DFT results

Formula  Method  Remark  Activation barrier from the adsorbed reactant [eV]
cyclo[C(CHCH)CHCHCHCH]* → cyclo[C(CHC)CHCHCHCH]* + H* on Ru(0001)  r2SCAN+rVV10//rev-vdW-DF2  the same calculation in rev-vdW-DF2 missed its lab check  0.35
reaction Mo(CH3NCH2)(N(CH3)2)3* → Mo(N(CH3)2)3* + CH3NCH2* on Mo(321)  rev-vdW-DF2  this method missed its lab check  0.32